DFT results

Compound	Symmetry	System	observed	Functional	Result
WN	#62	-	WN (phase not stated): Young's modulus 390 GPa (single crystal)	PET-OMAD-S (machine-learned potential)	Hill shear modulus 180.7 GPa; E$_{Hill}$ 461.6 GPa; Poisson's ratio (Voigt–Reuss–Hill average) 0.277; polycrystalline longitudinal sound velocity 5.989 km/s; shear sound speed (polycrystalline) 3.326 km/s; Debye temperature from elastic constants 511.0 K
MgGa2HfO6	R3	+1.5% uniaxial strain along [0001]	-	MACE-MPA-0+D3(BJ) (machine-learned potential)	strain energy per atom 1.546 meV atom⁻¹; stress along the uniaxial loading direction (positive for tension) 3.124 GPa